First-principles data

## clean Mo(110) surface, Mo(CO)6 adsorbed on a full inhibitor layer of pyridine (bound by pyridine → C5H4N* + ½ H2; 4.6 per nm²), surface cell area 1.54 nm², p = 10 Pa
transition-state theory on rev-vdW-DF2//r2SCAN+rVV10 results
remark: not checked against measurements; with estimated vibrations
log10 of the equilibrium fractional coverage by the intact molecule at 250 °C, ignoring reactions: -10.0

## bare Cu(111), bis(ethylcyclopentadienyl)ruthenium adsorbed on a full inhibitor layer of acetic acid (bound by AcOH → C2H3O2* + ½ H2; 6.7 per nm²), 1.48 nm² cell, gas at 10 Pa
transition-state theory on optB88-vdW//r2SCAN+rVV10 results
remark: not checked against measurements; with estimated vibrations
log10 of the equilibrium fractional coverage by the intact molecule at 250 °C, ignoring reactions: -8.9

## clean W(110) surface, Mo(CO)6 adsorbed on a full inhibitor layer of trichloro(propyl)silane (bound by Si(nPr)Cl3 → SiC3H7* + 3 Cl*; 1.3 per nm²), less one molecule per cell,, surface cell area 1.48 nm², p = 10 Pa
transition-state theory on r2SCAN+rVV10 results
remark: not checked against measurements; the adsorbed molecule has taken so much charge that it has all but reacted; with estimated vibrations
log10 of the equilibrium fractional coverage by the intact molecule at 250 °C, ignoring reactions: 0.0

## clean C54-TiSi2(001) surface, tricarbonyl(trimethylenemethane)ruthenium adsorbed on a full inhibitor layer of (dimethylamino)trimethylsilane (bound by SiMe3(NMe2) → SiC3H9* + C2H6N*; 1.3 per nm²), less one molecule per cell,, surface cell area 1.57 nm², p = 10 Pa
transition-state theory on optB88-vdW//r2SCAN+rVV10 results
remark: not checked against measurements; the adsorbed molecule has taken so much charge that it has all but reacted; the slab has a lower form; with estimated vibrations
log10 of the equilibrium fractional coverage by the intact molecule at 250 °C, ignoring reactions: 0.0

## clean Ru(0001) surface, AlCl3 adsorbed on a full inhibitor layer of butanethiol (bound by BuSH → C4H9S* + ½ H2; 5.7 per nm²), less one molecule per cell,, surface cell area 1.57 nm², p = 10 Pa
transition-state theory on r2SCAN+rVV10 results
remark: not checked against measurements; with estimated vibrations
log10 of the equilibrium fractional coverage by the intact molecule at 250 °C, ignoring reactions: 0.0

## amorphous Si3N4 with 4.3 NH2 and 4.3 NH per nm², (cyclopentadienyl)tris(dimethylamido)hafnium adsorbed on a full inhibitor layer of CF3COOH (bound by CF3COOH + NH2* → C2O2F3* + NH3; 3.4 per nm²), 1.16 nm² cell, gas at 10 Pa
transition-state theory on HSE06-D3(BJ)//r2SCAN+rVV10 results
remark: not checked against measurements; one patch of a glass that a learned potential made; the slab has a lower form; with estimated vibrations
log10 of the equilibrium fractional coverage by the intact molecule at 250 °C, ignoring reactions: -10.4

## a-HfO2 (6.7 OH/nm²), tetrakis(ethylmethylamido)hafnium adsorbed on a full inhibitor layer of acetylacetone (enol) (bound by Hacac + OH* → C5H7O2* + H2O; 3.3 per nm²), surface cell area 1.19 nm², p = 10 Pa
transition-state theory on rev-vdW-DF2//r2SCAN+rVV10 results
remark: not checked against measurements; crowded by its periodic images; one patch of a glass that a learned potential made; with estimated vibrations
log10 of the equilibrium fractional coverage by the intact molecule at 250 °C, ignoring reactions: -10.8

## a-Al2O3 (7.2 OH/nm²), MoCl5 adsorbed on a full inhibitor layer of trichloro(propyl)silane (bound by Si(nPr)Cl3 + H* → SiC3H7Cl2* + HCl; 2.7 per nm²), less one molecule per cell,, surface cell area 1.11 nm², p = 10 Pa
transition-state theory on optB88-vdW//r2SCAN+rVV10 results
remark: not checked against measurements; one patch of a glass that a learned potential made; the slab has a lower form; with estimated vibrations
log10 of the equilibrium fractional coverage by the intact molecule at 400 °C, ignoring reactions: -3.6

## bare TiN(100), MoCl5 adsorbed on a full inhibitor layer of pivalic acid (bound by tBuCOOH → C5H9O2* + ½ H2; 3.9 per nm²), less one molecule per cell,, 1.78 nm² cell, gas at 10 Pa
transition-state theory on r2SCAN+rVV10 results
remark: not checked against measurements; each molecule is taken to wait as the bound ion; the adsorbed precursor is ionized, so this holds only at about one per cell; with estimated vibrations
log10 of the equilibrium fractional coverage by the intact molecule at 400 °C, ignoring reactions: -0.8

## a-SiO2 (4.1 OH/nm²), Mo(CO)6 adsorbed on a full inhibitor layer of butylphosphonic acid (bound by BuPO3H2 + OH* → PC4H10O3* + H2O; 3.4 per nm²), less one molecule per cell,, surface cell area 1.45 nm², p = 10 Pa
transition-state theory on optB88-vdW//r2SCAN+rVV10 results
remark: not checked against measurements; one patch of a glass that a learned potential made; the slab has a lower form; with estimated vibrations
log10 of the equilibrium fractional coverage by the intact molecule at 250 °C, ignoring reactions: -1.3

## clean NiSi(010) (Pnma setting, b the shortest axis), tricarbonyl(trimethylenemethane)ruthenium adsorbed on a full inhibitor layer of aniline (bound by aniline → C6H6N* + H*; 2.7 per nm²), surface cell area 1.13 nm², p = 10 Pa
transition-state theory on rev-vdW-DF2//r2SCAN+rVV10 results
remark: not checked against measurements; the slab has a lower form; with estimated vibrations
log10 of the equilibrium fractional coverage by the intact molecule at 250 °C, ignoring reactions: -8.0

## Cl-passivated Si(100)-2×1 with each dimer atom bonded to one Cl, Ge2H6 adsorbed, surface cell area 1.18 nm², p = 10 Pa
transition-state theory on rev-vdW-DF2//r2SCAN+rVV10 results
remark: not checked against measurements
log10 of the equilibrium fractional coverage by the intact molecule at 250 °C, ignoring reactions: -9.9

## a-Ta2O5 (4.7 OH/nm²), acetylacetone (enol) adsorbed, surface cell area 1.27 nm², p = 10 Pa
transition-state theory on r2SCAN+rVV10 results
remark: not checked against measurements; one patch of a glass that a learned potential made; the slab has a lower form
log10 of the equilibrium fractional coverage by the intact molecule at 250 °C, ignoring reactions: -2.5

## (0001) face of 4H-SiC with a single hydrogen atom on every outermost silicon, butanethiol adsorbed, surface cell area 0.98 nm², p = 10 Pa
transition-state theory on r2SCAN+rVV10 results
remark: not checked against measurements; on the hexagonally stacked one of this polytype's two terraces
log10 of the equilibrium fractional coverage by the intact molecule at 250 °C, ignoring reactions: -9.6